Computed values

Compound  Space group  Theory  Calculated maximum bandgap in the neighbourhood of the Fermi energy [eV]  Calculated energy gap between occupied and unoccupied states [eV]
In₂Ga₅As₆Sb  #160  PBEsol0  0.819  0.819